Calculated properties

formula & system & theory & remark & result \\
\hline
isolated slab with 3 metal-atom layers built from bulk ferroelectric Pca21 Hf0.5Zr0.5O2 in the (001) orientation & polar axis c, Hf and Zr in alternate planes, 1×2 cell, with 1 × (O²⁻ added on the positive face and O²⁻ taken off on the negative face) per 53 Å² cell, faces named by its polarization as cut & r2SCAN+rVV10 & not checked against measurements; the film left that phase as it relaxed, and what it became depends on the search & average bond length of 2-fold coordinated O at the positive polar surface 1.96 Å; mean Bader charge of 2-coordinate oxygen at the positively polarised face -1.23 e; average bond length of 3-fold coordinated O at the positive polar surface 2.14 Å; mean Bader charge of 3-coordinate oxygen at the positively polarised face -1.35 e \\
a free-standing (100) film of 4 cation layers cut from polar orthorhombic (Pca21) ZrO2 & polar axis c, with 2 H2O taken up on each face per 26 Å² cell & r2SCAN+rVV10 & not checked against measurements & average bond length of 2-fold coordinated surface O 2.02 Å; average Bader charge of 2-fold coordinated surface O -1.26 e; average bond length of 3-fold coordinated surface O 2.14 Å; average Bader charge of 3-fold coordinated surface O -1.34 e; mean surface M–(μ_2-OH) distance 2.21 Å; mean QTAIM charge of surface OH with 2 nearest-neighbour cations -0.70 e \\
isolated slab with 10 metal-atom layers built from bulk ferroelectric Pca21 HfO2 in the (101) orientation & bulk polarization along c, pristine surfaces & r2SCAN+rVV10 & not checked against measurements; it may have no barrier to the lower form; only metastable & average bond length of 2-fold coordinated O at the positive polar surface 2.03 Å; mean Bader charge of 2-coordinate oxygen at the positively polarised face -1.32 e; average bond length of 3-fold coordinated O at the positive polar surface 2.16 Å; mean Bader charge of 3-coordinate oxygen at the positively polarised face -1.31 e \\